Ni-Cu-Al compound NiCuAl2 [P4/mmm, no. 123] | LDA (remark: without LO-TO splitting) | top optical phonon: 367 cm-1
pyrite-type RhTe2 | PBE | density of states within about 0.4 eV of the Fermi level: 0.656 states/eV per atom